Simulation summary

crystal & symmetry & system & experimental value & theory & formation energy [eV per atom] \\
\hline
Mg3N2 & Ia-3 & no spin & Mg3N2 (cubic, Ia-3): formation enthalpy = -461 kJ/mol & r²SCAN+rVV10 & -0.96 \\
PdAu6 & R-3m & - & - & r2SCAN meta-GGA & -0.03 \\
perovskite BaUO3 & Pnma & - & BaUO3 (phase not stated): formation enthalpy = -1690 kJ/mol (298.15 K) & r²SCAN+rVV10 & -3.45 \\
Li5Mn6O12 & P1 & - & - & r2SCAN meta-GGA & -2.16 \\
NbNi2Ir & Cmcm & - & - & r2SCAN meta-GGA & -0.44 \\
L12 LaSn3 & Pm-3m & no spin & LaSn3 (Pm-3m): formation enthalpy = -253.6 kJ/mol & r2SCAN meta-GGA & -0.56 \\
Tb4CuS3 & R-3m & - & - & r2SCAN meta-GGA & -1.76 \\
PbCu7In8S16 & I-4 & - & - & r²SCANh & -0.61 \\
HgGe2O5 & P-1 & - & - & r2SCAN meta-GGA & -1.43 \\
BiO2 & C2/c & - & - & HSEsol & -0.98 \\
Sr4Pd3Zn & Pmm2 & - & - & r²SCAN+rVV10 & -0.51 \\
La2Ni2Zn & Immm & - & - & DFT (PBEsol) & -0.34 \\
Ni6SiS2 & I4mm & - & - & r2SCAN meta-GGA & -0.40 \\
Ag2InTe3 & Cc & - & - & r2SCAN meta-GGA & -0.23 \\
orthorhombic CaZrO3 & Pnma & - & formation enthalpy = -1766.9 kJ/mol (perovskite, 298.15 K) & r²SCAN+rVV10 & -3.66 \\
ScInS3 & P21/m & - & - & r²SCAN+rVV10 & -1.41 \\
Zn2V4O9 & P1 & - & - & r²SCAN+U+rVV10 & -2.26 \\
La3Rh6Sb5 & Pmmn & - & - & r2SCAN meta-GGA & -0.92 \\
PtBe7Sn8As16 & I-4 & - & - & r2SCAN meta-GGA & -0.21 \\
Ba3V4O13 & C2/c & - & - & r²SCAN+U & -2.85 \\
antiperovskite Mg3AsN & Pm-3m & - & - & r2SCAN meta-GGA & -0.90 \\
Hg2SiTe4 & I-4 & - & - & r²SCAN+rVV10 & -0.15 \\
Zr3RhS & Cmcm & - & - & r2SCAN meta-GGA & -1.12 \\
CsTeF5 & Pnma & - & - & r²SCAN+rVV10 & -2.63 \\